HgCH₄ in P2₁/m
functional: r²SCAN+D4
lattice energy U_L: 42.2 kJ/mol

Cu₂MgZrO₄ in P3̄m1
functional: r²SCANh
calculated minimum vertical gap between the valence and conduction bands: 0.54 eV
theoretical density: 4.89 g/cm^3
ΔE vs. competing phases: 437 meV/atom